Calculated properties

InSb (P-6m2) by MACE-MPA-0 (machine-learned potential) -> formation energy 0.1 eV per atom; vs experiment: InSb (zincblende, F-43m): formation enthalpy -30.5 kJ/mol, or -0.158 eV/atom (300 K)
W$_{2}$Mo$_{2}$S$_{5}$Se$_{3}$ (Pm), +2.4% strain applied along the [100] axis by PBE+D3(BJ) -> volume 19 Å³ per atom
bismuth ruthenium iron oxide Bi$_{2}$RuFeO$_{6}$ (R3) by CHGNet 0.3.0 (machine-learned potential) -> volume 13 Å³ per atom
barium titanium oxide BaTi$_{3}$O$_{6}$ (P4/mmm) by PBE -> density of states within about 0.2 eV of the Fermi level 0.361 states/eV per atom, spin polarisation near the Fermi level 56.89 %, largest spin moment on one atom 1.537 μB
tin cadmium oxide Sn$_{5}$CdO$_{6}$ (P4mm) by LDA -> formation energy -1.3 eV per atom
AlB$_{3}$N$_{4}$ (Imm2) by r2SCAN+rVV10 -> lattice constant a 2.633 Å, lattice constant b 12.78 Å, lattice constant c 4.692 Å, density 2.429 g/cm³, mean distance to the nearest neighbour 1.496 Å
gold copper oxide AuCu$_{3}$O$_{8}$ (Amm2), under an applied pressure of 4 GPa by LDA -> calculated band gap 0.0 eV
V$_{2}$Sn$_{3}$S$_{8}$Se$_{2}$ (P3m1), -3% (0001) biaxial strain by PBE+D3(BJ) -> strain normal to the (0001) plane 2.644 %
yttrium scandium indium nitride YScInN$_{3}$ (P3m1), -0.8% (10$\bar{1}$0) biaxial strain by PBE0 -> calculated band gap 2.9 eV
ordered Hf$_{0.75}$Ti$_{0.25}$O$_{2}$ (Pmm2) by PBE -> lattice constant a 3.540 Å, lattice constant b 7.154 Å, lattice constant c 5.296 Å, density 8.807 g/cm³, mean distance to the nearest neighbour 1.998 Å
Pb5SSe4 (I4/mmm), -2.25% biaxial strain in the (110) plane, other dimensions held by GFN1-xTB (tight binding) -> energy relative to the unstrained cell 25.65 meV/atom, mean in-plane stress, positive in tension -7.559 GPa
cadmium tin sulfide CdSnS$_{2}$ (R3m) by PET-OMAD-S+D3(BJ) (machine-learned potential) -> bulk modulus 33 GPa
α-Ga4GeO8 (C2/m), +6.75% shear strain between [010] and [001] by HSE06@PBE -> calculated smallest direct gap 4.076 eV
scandium aluminum nitride Sc$_{5}$AlN$_{6}$ (P31m), constrained to the Ga$_{5}$AlN$_{6}$ lattice by r2SCAN -> hole mass (harmonic mean over directions) 1.951 m_e
calcium bismuth tantalum oxide Ca$_{2}$BiTaO$_{6}$ (I4/m), under an applied pressure of 4 GPa by optB88-vdW -> hole mass (harmonic mean over directions) 0.526 m_e
cesium rubidium iodide Cs$_{5}$RbI$_{6}$ (P2/m) by PBE -> shear modulus (Hill average) 5.47 GPa, Young's modulus (Hill average) 13.89 GPa
LaNbO4 (P-4m2), on the lattice of YNbO4 by PBE -> electron effective mass 0.81 electron masses
TaTi2VSi4 (Pmmm) by PBE -> density of states within about 0.2 eV of the Fermi level 0.546 states/eV per atom
CdIn$_{2}$Se$_{4}$ (cadmium indium selenide) (Ama2) by MACE-MPA-0 (machine-learned potential) -> volume 31 Å³ per atom
ordered Hf$_{0.5}$Zr$_{0.5}$S$_{2}$, 2D slab, in-plane uniaxial ε = +3%, ⊥ shortest lattice translation by PBE -> ionization energy 6.4 eV
TiO$_{2}$ (titania) (P6$_{2}$22) by LDA (remark: doubtful) -> hole mass (harmonic mean over directions) 1.596 m_e; vs experiment: TiO2 (anatase, I41/amd): hole mass 0.8 m_e
FeSe (P63/mmc) by PBEsol -> magnetic moment 0.9 μB per atom
WMoS2Se2 (P3m1), +2% biaxial strain in the (0001) plane by GFN1-xTB (tight binding) -> volume 19 Å³ per atom
barium ruthenium tantalum oxide Ba$_{2}$RuTaO$_{6}$ (Fm$\bar{3}$m) by LDA -> density of states within about 0.2 eV of the Fermi level 0.402 states/eV per atom, spin polarisation near the Fermi level -51.55 %, largest spin moment on one atom 0.670 μB